Q: What does HSE06 hybrid DFT give for SnN2Se2 (space group C2/m)?
A: The calculated least direct gap is 1.83 eV, the calculated band gap with spin-orbit coupling is 1.39 eV and the calculated least direct gap with spin-orbit coupling is 1.80 eV.

Q: What does r²SCAN+rVV10 give for Ca2TeS (space group R-3m)?
A: The field gradient Vzz (S) is -1.68 ×10²¹ V/m², the field gradient's asymmetry (S) is 0.00, the quadrupole coupling size (S) is 2.81 MHz and the highest NQR line (S) is 1.41 MHz.

Task: estimate the r2SCAN meta-GGA result for LaPt2SnSb (space group P4/nmm).
Answer: mean interband ε2 from 800 to 2500 nm 22

Task: estimate the r2SCAN meta-GGA result for Nb6RuAl (space group Pm-3).
Answer: absorption of a small sphere in water (400 to 700 nm) 10 μm²/μm³ and absorption of a small sphere in water (700 to 1350 nm) 2.4 μm²/μm³